First-principles data

We ran r²SCAN+rVV10 on ordered Ba1.5Sr0.5LaTe3 (C2/m) and found that its electric field gradient (EFG) Vzz at strontium nuclei is 0.53 ×10²¹ V/m², its EFG asymmetry parameter η at the Sr site is 0.23, its magnitude of the Sr quadrupole coupling constant is 3.90 MHz, its highest NQR transition frequency for Sr is 0.648 MHz, its electric field gradient (EFG) Vzz at lanthanum nuclei is 0.79 ×10²¹ V/m² and its EFG asymmetry parameter η at the La site is 0.07.